First-principles data

formula & case & method & remark & entropy of sublimation at 298 K and 1 bar [J/(mol K)] \\
\hline
solid In(C5H10NOS)(Et)2 (C5H10NOS has SMILES CCN(CC)C(=O)[S-]) & molecules joined by long bonds, space group P21/c, 4 formula units per primitive cell & rev-vdW-DF2 & this method missed its lab check on differences between like compounds; probably too high, as the crystal has no thermal expansion or disorder & 269 \\
solid Nb(NtBu)(NMe2)3 & molecular crystal, space group R-3, 2 formula units per primitive cell, an ordered model of a disordered crystal & rev-vdW-DF2 & this method missed its lab check on differences between like compounds; probably too high, as the crystal has no thermal expansion or disorder & 218 \\
sublimation Ti2(OiPr)6Cl2(s) → Ti2(OiPr)6Cl2(g) & P43212 molecular crystal, primitive cell of 4 formula units & rev-vdW-DF2 & this method missed its lab check on differences between like compounds; probably too high, as the crystal has no thermal expansion or disorder; a very soft mode may overstate the entropy and pressure & 247 \\
solid Ga(BH4)(Me)2 & P212121 molecular crystal, primitive cell of 4 formula units & rev-vdW-DF2 & this method missed its lab check on differences between like compounds; probably too high, as the crystal has no thermal expansion or disorder & 184 \\